| Formula | Case | Functional | Remark | Result |
|---|---|---|---|---|
| Si0.5Ge0.5(001) channel strained to Si with HfO2/SiO2 as gate dielectric | Si atom (bonded to 4 O at 1.60 to 1.68 Å; 2.6 Å into the amorphous SiO2 from the SiO2/HfO2 interface nearest the channel's lower face) in a stack | PBEsol ΔSCF on HSE06 geometries | atoms' shifts narrowly missed their lab check; one small model of the interface; the alloy is an ordered stand-in; the frozen core made Si's shifts 12% too large in test molecules; includes this model's interface dipole | core-level Si 2p binding-energy shift (relative to the mean line inside the Si0.5Ge0.5) 4.20 eV; initial-state part of the Si 2p shift (relative to the mean line inside the Si0.5Ge0.5) 2.14 eV; final-state (screening) part of the Si 2p shift (relative to the mean line inside the Si0.5Ge0.5) 2.06 eV |
| SiO2 on Si(111) | Si atom (bonded to 3 O at 1.62 to 1.64 Å and 1 Si at 2.38 Å; 1.4 Å from the defect's centre; 3.7 Å into the amorphous SiO2 from the interface) at an O vacancy (charge 0; 5.1 Å into the amorphous SiO2 from the interface) in a stack | HSE06 ΔSCF | atoms' shifts narrowly missed their lab check; one small model of the interface; the frozen core made Si's shifts 12% too large in test molecules | core-level Si 2p binding-energy shift (relative to the same atom without the defect) -0.60 eV |